DFT results

PBEsol run on ordered Fe5Sn0.5Si0.5 [C2/m] finished: average distance between Sn and its 14 nearest neighbours = 2.658 Å, average distance between Si and its 14 nearest neighbours = 2.632 Å